Computed values

formula; space group; method; G_H [GPa]; Hill Young's modulus E_H [GPa]; elastic stiffness constant C11 [GPa]; elastic stiffness constant C12 [GPa]; elastic stiffness constant C44 [GPa]; Poisson's ratio (Voigt–Reuss–Hill average)
Ba3SiO5; P-43m; MACE-MPA-0 (machine-learned potential); 30.09; 78.98; 101.4; 54.59; 35.61; 0.312